cleavage of chlorine from surface-bound SiCl₄, with SiCl₃ and Cl both staying adsorbed, on TaSi₂(101̄2) terminated by silicon
functional: RPBE//rev-vdW-DF2
remark: the reactant is unbound in this method, so this means little
activation barrier from the adsorbed reactant: 0.78 eV

gaseous CF2BrI, name: bromodifluoroiodomethane
functional: binary-encounter-Bethe (BEB) theory on Hartree-Fock orbitals with an ωB97M-V threshold
remark: not checked against measurements
total electron-impact ionization cross section at 12 eV: 0.534 Å²
total electron-impact ionization cross section at 15 eV: 2.15 Å²
total electron-impact ionization cross section at 20 eV: 4.59 Å²
total electron-impact ionization cross section at 30 eV: 8.00 Å²
total electron-impact ionization cross section at 50 eV: 10.8 Å²
total electron-impact ionization cross section at 70 eV: 11.4 Å²

diamond cubic Si in Fd-3m, Cu on Si's site, charge +1, spin 1, about C3v symmetry, nucleus: Si with 3 Si at 2.35 to 2.36 Å and 1 Cu at 2.42 Å, 2.42 Å from the atom with the most spin
functional: PBEsol on HSE06 geometries
remark: the ground state is unsure; rough, as it's sensitive to the k-mesh; the isotropic part lacks core polarization
isotropic ²⁹Si hyperfine coupling a: -2.80 MHz
axial ²⁹Si hyperfine coupling b (A∥ = a + 2b): -1.14 MHz

clean W(110) surface, reaction Ru(chd)(CO)3 → C9H7O3Ru* + H* (by C-H scission; Ru(chd)(CO)3 = tricarbonyl(1,3-cyclohexadiene)ruthenium), 1.13 nm² surface unit cell, gas-phase pressure of 10 Pa
functional: transition-state theory on r2SCAN+rVV10
remark: this method missed its lab check on sticking probabilities; with estimated vibrations
log10 of the prefactor of the reaction from the adsorbed state in s⁻¹ (250 °C): 13.2
log10 of the rate constant of the reaction from the adsorbed state in s⁻¹ (250 °C): -3.1

monoclinic HfO2 in P21/c, interstitial N, charge +2, spin 1/2, about C1 symmetry, nucleus: Hf with 7 O at 2.03 to 2.26 Å and 1 N at 2.93 Å, 2.93 Å from the atom with the most spin
functional: HSE06
remark: the isotropic part lacks core polarization
principal ¹⁷⁷Hf hyperfine value (smallest in size): 19.1 MHz
principal ¹⁷⁷Hf hyperfine value (middle in size): 19.4 MHz
principal ¹⁷⁷Hf hyperfine value (largest in size): 24.1 MHz

amorphous InGaZnO4 of low density (5.53 g/cm³), O atom (bonded to 3 In and 1 Zn; 3.71 Å from the defect) at an O vacancy (charge 0; the missing O was bonded to 3 In and 1 Ga; nearest metals In at 2.2 Å, Ga at 2.2 Å, In at 2.4 Å, In at 2.8 Å and In at 3.0 Å)
functional: r2SCAN
remark: such values missed their lab check; a learned potential made the glass
quadrupole coupling C_Q of ¹⁷O: -1.47 MHz
field-gradient asymmetry η: 0.15

Ir in Fm-3m, free-standing 1.78 nm thick (111) film, 8 atomic layers, with 7.8 N atoms/nm² adsorbed in an ordered layer on the top face, 300 K, current along [10-1], by projection on atomic spheres
functional: r2SCAN
remark: the adsorbed layer is unstable against desorbing as molecules
share of the ballistic conductance (layer 6 from the top): 11.2 %
share of the ballistic conductance (layer 7 from the top): 13.8 %
share of the ballistic conductance (layer 8 from the top): 16.1 %

cubic metallic silver in No. 225, free-standing (100) nanofilm (thickness 1.23 nm), 6-layer slab at 300 K, current in the [001] direction
functional: r2SCAN
remark: not checked against measurements
ballistic conductance per width: 12.7 G₀/nm
ballistic conductance per cross-sectional area: 0.797 ×10¹⁵ S/m²
ratio to the bulk's ballistic conductance per area: 0.930
ratio to the bulk's conductivity (at the same constant relaxation time): 0.893

β-Si₃N₄ (0001) surface without adsorbates, Cl atom (bonded to Zr) of intact adsorbed ZrCl4, adsorbed at an areal density of 0.67/nm²
functional: r2SCAN on r2SCAN+rVV10 geometries
remark: the surface is metastable, as it has a lower form
Bader charge of Cl (ground state): -0.60 e
Bader charge of Cl (with the core hole, counting its charge): 0.07 e
adsorbate's gain of Bader electrons with the core hole (which overstates the charge transfer): 0.35

amorphous indium gallium zinc oxide with an atomic ratio of In:Ga:Zn = 3:2:1, O atom (bonded to 3 In and 1 Ga; 2.58 Å from the defect) (the lower in coupling of 2 such) at an O vacancy holding one H (charge +1; as H on metal; the missing O was bonded to 2 In and 2 Ga; nearest metals Ga at 2.1 Å, In at 2.2 Å, In at 2.2 Å, Ga at 2.4 Å and In at 3.5 Å)
functional: r2SCAN
remark: such values missed their lab check; a learned potential made the glass
quadrupole coupling C_Q of ¹⁷O: -3.09 MHz
field-gradient asymmetry η: 0.21

V_O defect in amorphous In-Zn oxide, In/Zn = 5/1, averaged over samples, Fermi level at EC, chemical potential from ½O₂
functional: r2SCAN
remark: a learned potential made the glass; not checked against measurements
lowest formation energy plus long-range migration barrier (charge +2): 2.15 eV

clean α-Al₂O₃(0001), surface O atom (bonded to 5 Al; 2.1 Å below the adsorbate-free surface's top heavy atom; one of 3 alike) beside reacted SiCl4 (split into Cl3Si (on Al and O) and Cl (on Al)), adsorbed at an areal density of 0.73/nm²
functional: HSE06 ΔSCF on r2SCAN+rVV10 geometries
remark: its lab check passed, but had no case like this; other products may be lower
core-level O 1s binding energy (from the vacuum level of the adsorbate-free surface, calibrated to one measured line): 535.84 eV
core-level O 1s binding-energy shift (relative to the substrate's own line): 0.60 eV

monoclinic tetraboron carbide in No. 8, Sb_C defect, site 2a, first shell 6 × B at 1.74 Å on average, in the dopant's best-case growth limit, with Sb at 0 eV and C at -0.55 eV versus their elemental reference phases
functional: r2SCAN with HSE06 band edges
remark: not converged with the cell's size; not checked against measurements
formation energy with Fermi level at valence band top (charge +1): 3.99 eV
formation energy with Fermi level at valence band top (charge 0): 7.23 eV
formation energy with Fermi level at valence band top (charge -1): 9.87 eV
formation energy with Fermi level in mid gap: 5.89 eV

Rb–Rb pair (neutral atoms, isolated), lowest-energy state found, separate α and β spatial orbitals
functional: scalar-relativistic PBE0
remark: unlike r2SCAN's
net number of unpaired spins (1.3 Å apart): 2

dissociative attachment process e + SOF₂ → O⁻ + SF₂ in the gas phase
functional: B2GP-PLYP-D3(BJ)//ωB97X-D3(BJ)
remark: not checked against measurements
thermochemical threshold energy at 0 K: 4.08 eV

NH₃ adsorbed on Rh(111) already carrying 6.0 Cl adatoms per square nanometre, surface cell area 1.01 nm²
functional: RPBE//rev-vdW-DF2
remark: the same calculation in rev-vdW-DF2 missed its lab check on clean surfaces
adsorption energy (negative if bound): -0.76 eV
change in adsorption energy from the clean surface (positive if weaker): -0.17 eV

tetragonal moly disilicide in No. 139, free-standing (001) nanofilm (thickness 0.78 nm), 6 atomic layers, Si termination top and bottom, bulk-truncated d12(Si–Mo) = 1.29 Å
functional: RPBE on rescaled r2SCAN geometries
remark: this method missed its lab check on elements' work functions
work function: 4.40 eV

amorphous indium gallium zinc oxide with an atomic ratio of In:Ga:Zn = 4:1:1, In atom (bonded to 6 O; 3.93 Å from the defect) at an O vacancy (charge 0; the missing O was bonded to 2 In and 2 Ga; nearest metals Ga at 1.5 Å, Ga at 1.7 Å, In at 2.3 Å, In at 2.4 Å and Ga at 3.4 Å)
functional: r2SCAN
remark: such values missed their lab check, which had only other elements; a learned potential made the glass; the structure isn't a minimum in HSE06; the sign means little, as η is near 1
quadrupole coupling C_Q of ¹¹⁵In: 212 MHz
field-gradient asymmetry η: 0.93

[Sc(H₂O)₇]³⁺(aq) + C₄H₄O₆²⁻(aq) ⇌ [Sc(C₄H₄O₆)(H₂O)₄]⁺(aq) + 3 H₂O, ligand, in any protonation state: L-tartrate
functional: ωB97M-V/C-PCM//B3LYP-D4 with no outer waters
remark: the same calculation in ωB97M-V/SMD missed its lab check
log10 of the binding constant at 25 °C: 30.0

abstraction NbCl₅(g) + H(g) → NbCl₄(g) + HCl(g)
functional: ωB97X-D3(BJ)
Nb-Cl distance (reacting bond in the first reactant): 2.30 Å
Nb-Cl Mayer bond order (reacting bond in the first reactant): 1.13
Hirshfeld charge on the Nb in the first reactant: 0.74 e

anatase-phase TiO₂, biaxially strained (100) film, ε = 0%, space group I41/amd
functional: r2SCAN+rVV10
remark: not checked against measurements
mean bond length of Ti: 1.945 Å
shortest bond of Ti: 1.929 Å
effective coordination number of Ti: 6
largest displacement of Ti from its ideal site: 0.00 Å
largest displacement of O from its ideal site: 0.00 Å

the reaction Ti(C2H5)Cl3* → TiCl3* + C2H5* on Al-terminated Al3Ti(110)
functional: harmonic transition-state theory on rev-vdW-DF2
remark: this method missed its lab check on barriers
log10 of the forward rate constant in s⁻¹ (200 °C): 7.2
log10 of the forward rate constant in s⁻¹ (300 °C): 8.4
log10 of the forward rate constant in s⁻¹ (400 °C): 9.3
log10 of the backward rate constant in s⁻¹ (300 °C, per site at unit coverages): 9.8

an isolated pair of neutral B and Ni atoms, lowest electronic state found, spin-unrestricted
functional: scalar-relativistic ωB97M-V
remark: unlike r2SCAN's
net number of unpaired spins (0.2 Å apart): 1
net number of unpaired spins (0.25 Å apart): 1
net number of unpaired spins (0.3 Å apart): 1
net number of unpaired spins (0.35 Å apart): 1
net number of unpaired spins (0.4 Å apart): 1

cubic cobalt disilicide in No. 225, C1 (fluorite) structure, hydrostatic pressure held at 4 GPa, pulled along [111] with the remaining stresses relaxed to that hydrostatic state, stress and strain zeroed after pressurization
functional: r2SCAN
remark: the structure may change to another form before the highest stress; past the first instability in r2SCAN
strain enthalpy (at 25% tensile strain): 352.3 meV/atom
strain enthalpy (at 27.5% tensile strain): 416.8 meV/atom
strain enthalpy (at 30% tensile strain): 483.5 meV/atom
strain enthalpy (at 32.5% tensile strain): 551.4 meV/atom
strain enthalpy (at 35% tensile strain): 618.6 meV/atom
strain enthalpy (at 37.5% tensile strain): 682.1 meV/atom

GeH₃-SiH₃ + HO₂⁻ reaction in aqueous solution (Ge–Si bond oxidation, SiGe cluster model), microsolvated by 3 additional H2O, c(etchant) = 1 mol/L, oxidation in multiple steps
functional: B3LYP-D4/C-PCM
remark: this method missed its lab check; ωB97M-V's barriers for Ge and SiGe are far above those from measured etch rates
Gibbs energy rise at 25 °C (between the two points that set ωB97M-V's barrier): 53.6 kJ/mol

hexagonal elemental ruthenium in No. 194, migration of a lattice Ru atom into a neighboring V_Ru site, jump vector (0.33, 0.67, 0.5) in fractional coordinates, jump length 2.64 Å
functional: r2SCAN + a wind-force scattering model
remark: this method missed its lab check; its sign is often wrong in transition metals
electron-wind coefficient K, the wind's effective charge times the resistivity (negative if pushed along the electron flow) (current along the jump): 158 μΩ cm
electron-wind coefficient K, the wind's effective charge times the resistivity (negative if pushed along the electron flow) (current along c): 192 μΩ cm
electron-wind coefficient K, the wind's effective charge times the resistivity (negative if pushed along the electron flow) (current across c): 94 μΩ cm

zinc-blende GaAs in F-43m, N on As's site next to a vacancy of As, charge 0, spin 1/2, about C1 symmetry, nucleus: As with 4 Ga at 2.44 to 2.56 Å, 2.56 Å from the atom with the most spin
functional: r2SCAN on HSE06 geometries
remark: this charge is never the stable one
net spin on the atom (in its Voronoi cell): 0.074 electrons

amorphous indium gallium zinc oxide with an atomic ratio of In:Ga:Zn = 1:4:1, O atom (bonded to 2 In, 1 Ga and 1 Zn at 1.82 to 2.34 Å), defect-free, melt-quenched sample 1
functional: LAK on r2SCAN geometries
remark: such values missed their lab check; a learned potential made the glass
quadrupole coupling C_Q of ¹⁷O: -3.67 MHz

2H-MoS2 in P63/mmc, P on Mo's site, with the pure elements as reservoirs
functional: rev-vdW-DF2 with HSE06 band edges
remark: not checked against measurements
formation energy with Fermi level in mid gap: 4.71 eV
most stable charge with Fermi level in mid gap: -1 e

TiBr2 adsorbed on Si-terminated C49-TiSi2(021) (axes a < c < b)
functional: rev-vdW-DF2
remark: this method missed its lab check
formation energy (against Ti(s), HBr(g) and H2(g)): -3.98 eV

α-cristobalite SiO₂ (101) with a trimethylsiloxy grafting density of 2.4 nm⁻² and a surface OH density of 2.4 nm⁻², C atom (in C3H6O; bonded to 3 H and C; one of 2 alike) of reacted acetone (turned into C4H9O (with CH3 from the slab, on Si)), adsorbed at an areal density of 0.61/nm²
functional: r2SCAN ΔSCF on r2SCAN+rVV10 geometries
remark: its lab check passed, but had no case like this; one of several forms of this termination; other products may be lower
core-level C 1s binding energy (from the vacuum level of the adsorbate-free surface, calibrated to one measured line): 289.17 eV

the reaction SiCHCH2* → CH2CH* + Si* on Al-terminated θ-CuAl2(001)
functional: r2SCAN+rVV10//rev-vdW-DF2
remark: not checked against measurements
reaction energy (each species adsorbed separately): -0.97 eV